First-principles data

Within PBEsol on HSE06 geometries, a C_{i} center in monoclinic ZrO2 (charge +3, spin 1/2, about C1 symmetry, nucleus: Zr with 7 O at 2.02 to 2.37 Å, 4.56 Å from the atom with the most spin) (remark: this charge is never the stable one) is found to have a ⁹¹Zr nuclear quadrupole coupling constant (NQCC) of -37.9 MHz and an integrated spin magnetization in the atom's Voronoi volume of 0.008 electrons.